DFT results

| Crystal | Functional | Result |
|---|---|---|
| Li₃NbO₄(110) [I4̄3m]/Ge(110) [Fd3̄m] | r2SCAN+rVV10 | interface separation energy 0.657 J/m^2; shortest film–substrate distance 1.93 Å; interface dipole (ID) -1.36 eV |
| P6/mmm YCo5(0001) on P4/nmm HfSiS(001) | r2SCAN+rVV10 | interface separation energy 2.07 J/m^2; shortest film–substrate distance 2.24 Å; contact potential difference Φ(film) − Φ(substrate) -0.831 eV |
| Ca₃SnO(110) [Pm3̄m]/KErTe₂(101̄4) [R3̄m] | r2SCAN+rVV10 | interface separation energy 0.574 J/m^2; shortest film–substrate distance 2.99 Å; interface dipole (ID) -0.637 eV |
| Ti₃AlC(100) [Pm3̄m]/CuAu₃(110) [Pm3̄m], fit 4 | r2SCAN+rVV10 | interface separation energy 3.43 J/m^2; shortest film–substrate distance 2.60 Å; contact potential difference Φ(film) − Φ(substrate) -1.25 eV |
| CuInTe₂(001) [I4̄2d]/MoTe₂(0001) [P6₃/mmc] | r2SCAN+rVV10 | interface separation energy 0.178 J/m^2; shortest film–substrate distance 3.60 Å; interface dipole (ID) 0.108 eV |
| ZnO(112̄0) [P6₃mc]/CaF₂(110) [Fm3̄m], fit 3 | r2SCAN+rVV10 | interface separation energy 0.693 J/m^2; shortest film–substrate distance 1.98 Å; interface dipole (ID) 1.11 eV |
| P21/c SrNb2O6(010) on Pm-3m SrTiO3(110) | r2SCAN+rVV10 | interface separation energy 2.08 J/m^2; shortest film–substrate distance 2.01 Å; interface dipole (ID) -0.167 eV |
| P63mc ZnO(11-20) on R-3m CdCN2(11-20) | r2SCAN+rVV10 | interface separation energy 0.857 J/m^2; shortest film–substrate distance 2.04 Å; interface dipole (ID) 1.52 eV |